The (0 0 1) face of orthorhombic TiTe (titanium(II) telluride) (space group Pnma, #62) (thickness t = 10.0 Å) was studied in r²SCAN, where its electron work function equals 4.07 eV. Within r²SCAN+rVV10, neutral iridium on the tellurium site (Ir_{Te}) in cubic IrAsTe (space group P2₁3, #198) (48-atom supercell, referenced to the pure elements) (remark: doubtful: it includes the strain energy of another functional's geometry) is found to have an energy of formation of 3.54 eV. a (1 0 0)-oriented orthorhombic KNi₂Sb₂P₂ surface (space group Immm, #71) (thickness t = 12.6 Å) was studied in PBEsol, where its electron work function equals 3.92 eV. In substituting for Ga in YCu4Ga (space group Cmmm) (1 in 6) was studied in r²SCAN, where its cell length a equals 5.036 Å, its b-axis length equals 8.786 Å, its lattice parameter c equals 4.124 Å, its mean distance between the dopant and its 8 nearest neighbours equals 2.617 Å and its relative change in volume per atom equals 1.478 %. The neutral iron vacancy (V_{Fe}) in tetragonal MnFe₂PtNi₁₂ (space group I4/mmm, #139) (32-atom host supercell) was studied in vdW-DF2, where its average DOS within approximately ±0.4 eV of the Fermi level equals 1.158 states/eV per atom, its spin polarisation near the Fermi level equals -34.45 %, its net spin magnetisation per cell equals 29.21 μB and its largest atomic spin magnetic moment equals 3.371 μB. Ag substituting for Rh (site 2 of 2) in Ir5Rh3 (space group P4/mmm) (8.33% Ag) was studied in MN15-L, where its average DOS within approximately ±0.4 eV of the Fermi level equals 1.075 states/eV per atom. Within PBEsol, a neutral C interstitial in GdPd2O4 (space group I41/a) (28-atom cell, from the pure elements) is found to have an energy of formation of 1.94 eV. monoclinic SnPb₄Se₅S (space group C2/m, #12) was studied in HSE06 (remark: doubtful: it includes the strain energy of another functional's geometry), where its formation energy per atom equals -0.41 eV/atom.